Simulation summary

crystal	symmetry	case	theory	remark	surface energy [J/m2]
PaRu3B(110) surface	Pm-3m	-	DFT (r2SCAN)	-	2.7
gamma-CuTi-type ZrAg(001) surface	-	-	DFT-PBE	-	1.1
AcPdGaSi2	I4mm	(112) surface	DFT (r2SCAN)	-	1.0
BaInSnH(0001) surface	P3m1	-	r²SCAN+rVV10	may be polar	0.7